vdW-DF-cx run on HfTi3Si4 in Pmmm, -2% uniaxial strain along [100] finished: density of states within about 0.2 eV of the Fermi level = 0.579 states/eV per atom
r2SCAN+rVV10 run on rhombohedral ZrTe₂ (zirconium(IV) telluride) in #166 finished: density of states within about 0.2 eV of the Fermi level = 0.219 states/eV per atom, mean Fermi velocity = 4.288 10⁵ m/s
r²SCAN run on tetragonal Co₄Ga in #87, biaxially strained by -3.6% in the (001) plane finished: density of states within about 0.2 eV of the Fermi level = 0.646 states/eV per atom, spin polarisation near the Fermi level = -53.77 %, largest spin moment on one atom = 1.748 μB
LDA run on HgGe2SnTe4 in Cmmm finished: density of states within about 0.2 eV of the Fermi level = 0.357 states/eV per atom
HISS run on tetragonal LaIrFeB₂ in #119, at the lattice parameters of ScIrFeB₂ finished: density of states within about 0.2 eV of the Fermi level = 0.242 states/eV per atom
HSE run on ZrTi2MoZn2 in Cmmm, -1.5% uniaxial strain along [001] finished: density of states within about 0.2 eV of the Fermi level = 0.655 states/eV per atom, energy relative to the unstrained cell = 1.347 meV/atom, uniaxial stress, positive in tension = -1.958 GPa
GGA-PBEsol run on monoclinic Hf₂O₃ (hafnium sesquioxide) in #12 finished: density of states within about 0.2 eV of the Fermi level = 0.360 states/eV per atom
r²SCAN run on In3Ga2AsSb4 in R3m, +1% biaxial strain in the (0001) plane finished: density of states within about 0.2 eV of the Fermi level = 0.030 states/eV per atom, energy relative to the unstrained cell = 1.946 meV/atom, mean in-plane stress, positive in tension = 1.008 GPa
GGA-PBEsol run on CuPd5Cd2 in I4/mmm, on the lattice of AgPd5Cd2 finished: density of states within about 0.2 eV of the Fermi level = 0.659 states/eV per atom
GGA-PBEsol run on Fe2CoB2 in Immm, at 5 GPa finished: density of states within about 0.2 eV of the Fermi level = 0.760 states/eV per atom, spin polarisation near the Fermi level = -24.62 %, largest spin moment on one atom = 1.606 μB, magnetocrystalline anisotropy (positive for an easy axis) = -0.053 meV/atom, magnetocrystalline anisotropy per volume (positive for an easy axis) = -1.026 MJ/m³, orbital moment of the most magnetic element = 0.031 μB
SCAN+rVV10 run on monoclinic AgHgF₅ in #12, at the lattice parameters of CuHgF₅ finished: density of states within about 0.2 eV of the Fermi level = 0.502 states/eV per atom
WC run on delafossite PtCoO₂, [0001] axis strained uniaxially by +1.5% finished: density of states within about 0.2 eV of the Fermi level = 0.226 states/eV per atom, mean Fermi velocity = 5.147 10⁵ m/s